At the r2SCAN+rVV10 with HSE06 band edges level, the TiS2(0001)/SnS(100) heterojunction shows a VBO (TiS2 relative to SnS) of -0.185 eV and a CBO (TiS2 relative to SnS) of -0.800 eV.
According to r2SCAN+rVV10 with HSE06 band edges, P42/mnm TiO2(110) on F-43m ZnTe(110) has a VBO (TiO2 relative to ZnTe) of -2.96 eV and a CBO (TiO2 relative to ZnTe) of -1.62 eV.
According to r2SCAN+rVV10 with HSE06 band edges, the Ca5P3O12F(11-20)/TiO2(110) (P42/mnm) heterojunction, fit 2 has a VBO (Ca5P3O12F relative to TiO2) of -0.396 eV and a CBO (Ca5P3O12F relative to TiO2) of 3.77 eV.
At the r2SCAN+rVV10 with HSE06 band edges level, the Ge3N4(10-10)/cubic SrZrO3(110) heterojunction shows a VBO (Ge3N4 relative to SrZrO3) of 0.234 eV and a CBO (Ge3N4 relative to SrZrO3) of -0.792 eV.
At the r2SCAN+rVV10 with HSE06 band edges level, the NaCl(100)/La2O2Te(102) heterojunction shows a VBO (NaCl relative to La2O2Te) of -3.69 eV and a CBO (NaCl relative to La2O2Te) of 0.375 eV.
At the r2SCAN+rVV10 with HSE06 band edges level, P63/mmc BaAgSb(10-12) on R-3m KDyS2(10-11) (remark: 4f levels left out) shows a VBO (BaAgSb relative to KDyS2) of 3.05 eV and a CBO (BaAgSb relative to KDyS2) of 0.240 eV.
According to r2SCAN+rVV10 with HSE06 band edges, the LaSF(001)/BaSrTi2O6(110) [perovskite (100)] heterojunction has a VBO (LaSF relative to BaSrTi2O6) of -0.0585 eV and a CBO (LaSF relative to BaSrTi2O6) of -1.01 eV.
At the r2SCAN+rVV10 with HSE06 band edges level, F-43m InAs(110) on F-43m AlP(110) shows a VBO (InAs relative to AlP) of 0.963 eV and a CBO (InAs relative to AlP) of -1.01 eV.
According to r2SCAN+rVV10 with HSE06 band edges, the CsH(111)/MoSe2(0001) heterojunction has a VBO (CsH relative to MoSe2) of 0.891 eV and a CBO (CsH relative to MoSe2) of 2.71 eV.
According to r2SCAN+rVV10 with HSE06 band edges, I41/a SrZnF4(001) on P63/mmc MoS2(0001), fit 2 has a VBO (SrZnF4 relative to MoS2) of -4.10 eV and a CBO (SrZnF4 relative to MoS2) of 2.11 eV.
At the r2SCAN+rVV10 with HSE06 band edges level, P2/c YTaO4(010) on P42/mnm TiO2(100) shows a VBO (YTaO4 relative to TiO2) of -0.639 eV and a CBO (YTaO4 relative to TiO2) of 1.62 eV.
At the r2SCAN+rVV10 with HSE06 band edges level, the BaSe(100)/ZnO(10-10) heterojunction shows a VBO (BaSe relative to ZnO) of 0.888 eV and a CBO (BaSe relative to ZnO) of 1.03 eV.
According to r2SCAN+rVV10 with HSE06 band edges, the PbZrO3(100)/hexagonal MoS2(0001) heterojunction has a VBO (PbZrO3 relative to MoS2) of 0.138 eV and a CBO (PbZrO3 relative to MoS2) of 2.23 eV.
At the r2SCAN+rVV10 with HSE06 band edges level, P21212 As2SO6(001) on Pnma Ca2Ge(001) shows a VBO (As2SO6 relative to Ca2Ge) of -2.80 eV and a CBO (As2SO6 relative to Ca2Ge) of 2.23 eV.
At the r2SCAN+rVV10 with HSE06 band edges level, the BaO2(001)/hexagonal GaN(11-20) heterojunction shows a VBO (BaO2 relative to GaN) of -1.28 eV and a CBO (BaO2 relative to GaN) of -0.624 eV.
At the r2SCAN+rVV10 with HSE06 band edges level, P-3m1 BaMg2As2(10-11) on I-42m Cu2CdSiTe4(001) shows a VBO (BaMg2As2 relative to Cu2CdSiTe4) of 0.233 eV and a CBO (BaMg2As2 relative to Cu2CdSiTe4) of 0.667 eV.